Computed values

BaHfAs2 [R-3m], (11-20) surface, 6.0 Å film
functional: mBEEF
remark: doubtful: it includes the strain energy of another functional's geometry
surface energy γ: 0.82 J/m²